DFT results

The reaction N-H* + MoO2Cl2 → N-MoO2Cl* + HCl on aminated (001) facet of monoclinic HfO₂ with bridge sites occupied by NH₂ at 3.8 groups/nm² and OH at 3.8 groups/nm² (1.06 nm² cell, gas at 10 Pa) was studied in transition-state theory on ωB97M-V//r2SCAN+rVV10 (remark: not checked against measurements; the slab has a lower form), where its Arrhenius activation energy of the gaseous product's desorption step, 250 °C equals 0.48 eV and its log10[k_des(product) (s⁻¹)] at 250 °C equals 11.1. Within transition-state theory on rev-vdW-DF2//r2SCAN+rVV10, the reaction O-H* + Mo(MeCp)(CO)2(NO) → O-Mo(CO)2(NO)* + MeCpH (Mo(MeCp)(CO)2(NO) = dicarbonyl(methylcyclopentadienyl)(nitrosyl)molybdenum) at a full inhibitor layer of (dimethylamino)trimethylsilane (bound by SiMe3(NMe2) + H* → SiC3H9* + C2H7N; 2.8 per nm²), less one molecule per cell, on amorphous SiO₂ with 4.1 OH/nm² (1.45 nm² cell, gas at 10 Pa) (remark: not checked against measurements; includes a rearrangement of the surface; one patch of a glass that a learned potential made; the slab has a lower form; with estimated vibrations) is found to have an Arrhenius activation energy of the gaseous product's desorption step, 250 °C of 0.63 eV and a log10[k_des(product) (s⁻¹)] at 250 °C of 11.5.